aqueous cleavage of the Ga-O bond of Ga(OH)2(H2O)-OSn(OH)3 (a cluster model of an oxide of In, Ga, Zn or Sn, such as IGZO or ITO) by OH⁻, 3 further explicit waters, etchant at 1 mol/L, hydrolysis; B3LYP-D4/C-PCM (remark: this method missed its lab check; the metal has fewer neighbors than in many solids, so may react far more easily than its film; the metal may hold too few waters; ωB97M-V's barriers on metals are below measured ones; forms with a further bridge, which can be much lower, were left out); rise in G at 25 °C evaluated between the same two points as the ωB97M-V barrier: 26.6 kJ mol⁻¹
gas-phase ion-pair formation e⁻ + IrCp2 → IrCp⁺ + Cp⁻ + e⁻; PBE0-D3(BJ)//ωB97X-D3(BJ) (remark: not checked against measurements); thermodynamic threshold energy at 0 K: 9.27 eV
SiO adsorbed on Si-terminated IrSi(011) (axes b < a < c); rev-vdW-DF2 (remark: this method missed its lab check); surface binding energy of the adsorbate, E_b (negative if bound): -3.22 eV; E_f [H2O(g)/SiH4(g)/H2(g) reference]: -1.92 eV
HfZrO4 (space group P21), Ge on Hf's site, an ordered alloy; DD-RSH-CAM; lowest stable charge state: -2 e
clean Mo(110), Mo atom (in F4Mo; bonded to 4 F, and to Mo of the surface) of reacted MoF6 (split into F4Mo (on Mo) and 2 × F (on Mo)), coverage 0.89 per nm²; r2SCAN on r2SCAN+rVV10 geometries (remark: other products may be lower); ground-state Bader charge of Mo: 1.49 e; Bader atomic charge q(Mo) in the core-hole final state, hole charge counted: 1.13 e; adsorbate's uptake of Bader electrons in response to core ionisation (overstates the charge transfer): 1.27
gas-phase reaction ZnHCl → ZnH + Cl; ωB97M-V//PBE0-D3(BJ); bond dissociation enthalpy at 298 K: 456.2 kJ mol⁻¹; reaction Gibbs free energy at 298 K and 1 bar: 419 kJ mol⁻¹; reaction Gibbs free energy at 500 K and 1 bar: 394 kJ mol⁻¹; reaction Gibbs free energy at 700 K and 1 bar: 368 kJ mol⁻¹
amorphous HfO2 with 6.7 OH per nm², trichloro(cyclopentadienyl)hafnium adsorbed, 1.19 nm² cell; HSE06-D3(BJ)//r2SCAN+rVV10 (remark: not checked against measurements; one patch of a glass that a learned potential made); molecular E_ads, negative for exothermic adsorption: -2.55 eV
Au (space group Fm-3m), edge dislocation with Burgers vector 1/2⟨110⟩, Burgers vector 1/2⟨110⟩, line along ⟨112⟩, glide plane (111), dipole array with cores 26 Å apart; PBEsol (remark: not checked against measurements; the shear moduli aren't converged; includes a splitting whose width the cell sets); E_core (r_c = b): 0.044 eV/Å
lone Ru adatom on Ta(110) with Ru substituting for one in four surface-layer atoms; PBEsol (remark: not checked against measurements; the added element's arrangement is assumed); adatom migration barrier for hopping in the most favourable direction: 0.820 eV; surface exchange barrier: 0.746 eV
Si(100)-(2×1), with one OH and one H on each dimer, and every OH on the same side of the row, Ru atom (in O3Ru; bonded to 3 O, and to Si of the surface) of reacted RuO4 (split into O2Ru (on Si) and 2 × O (on Si)), coverage 0.85 per nm²; r2SCAN ΔSCF on r2SCAN+rVV10 geometries (remark: not checked against measurements; other products may be lower; less sure, as electrons probably drifted into a level that the hole pulls down; less sure for a transition metal in a compound); ΔE_B(Ru 3d5/2) relative to Ru bound to 4 O in RuO4(g): -11.84 eV; final-state contribution to the Ru 3d5/2 core-level shift relative to Ru bonded to 4 O in gas-phase RuO4: -3.23 eV
bare W(110), Cl atom (bonded to Mo, and to 2 W of the surface) of intact adsorbed MoO2Cl2, coverage 0.88 per nm²; r2SCAN on r2SCAN+rVV10 geometries (remark: partly dissociated, with a bond stretched by over 18%; at best metastable, as a reacted form is lower); ground-state Bader charge of Cl: -0.62 e; Bader atomic charge q(Cl) in the core-hole final state, hole charge counted: -0.08 e; adsorbate's uptake of Bader electrons in response to core ionisation (overstates the charge transfer): 0.62
amorphous indium gallium oxide with an atomic In:Ga ratio of 3:1, Ga atom (bonded to 4 O at 1.82 to 1.86 Å) (the higher in coupling of 2 such), defect-free, quenched sample 4; LAK on r2SCAN geometries (remark: such values missed their lab check; a learned potential made the glass); ⁷¹Ga quadrupolar coupling constant C_Q: 14.0 MHz
non-crystalline In–Ga–Zn oxide with [In]:[Ga]:[Zn] = 2:1:1, O atom (neighbours Ga at 1.84 Å (which has 4 O), Zn at 1.92 Å (4 O), In at 2.17 Å (6 O), In at 2.59 Å (5 O); 2.63 Å from the defect) at an O vacancy (charge 0; the missing O was bonded to 2 In and 1 Ga; nearest metals In at 1.6 Å, In at 1.8 Å, In at 2.7 Å, Ga at 2.8 Å and Ga at 3.4 Å); r2SCAN with a full core hole (remark: such values missed their lab check; a learned potential made the glass); E_onset(with defect) − E_onset(without defect) for the same atom's O K-edge absorption: -0.11 eV; O K-edge NEXAFS centroid shift referenced to the same atom without the defect: -0.20 eV
wurtzite AlN (space group P63mc), interstitial N, in its lowest form at each charge; HSE06 (remark: not checked against measurements); lowest principal value of the defect elastic dipole, q = -1, Fermi energy at the valence-band maximum (expansion positive): 5.2 eV; P_2 (principal elastic dipole components ordered P_1 ≤ P_2 ≤ P_3, positive = expansive), q = -1, E_F = E_VBM: 12.9 eV; highest elastic dipole principal value for the defect with charge -1, Fermi level at the top of the valence band (expansion positive): 23.7 eV
AlAu (space group P2_1/m), antisite mixing between the sublattices, long-range order parameter 0.76, where 1 is ordered and 0 random; PBEsol (remark: the perfect host distorts too; a cell changed shape, which a film might not allow); DOS at E_F: 0.24 states/(eV atom); excess energy per atom over the defect-free crystal: 0.087 eV atom⁻¹
clean Ru(0001), C atom (bonded to 3 H and C; one of 2 alike) of intact adsorbed SiMe3(NEt2), coverage 0.99 per nm²; r2SCAN ΔSCF on r2SCAN+rVV10 geometries (remark: not checked against measurements; the hole is probably overscreened in this small cell; a charge-transfer final state, so the main line may lie higher); core-level C 1s binding-energy shift (relative to C bonded to 3 H and C in gaseous SiMe3(NEt2), after adding the adsorbate-free surface's work function): 0.21 eV; final-state (screening) part of the C 1s shift (relative to C bonded to 3 H and C in gaseous SiMe3(NEt2), after adding the adsorbate-free surface's work function): -1.78 eV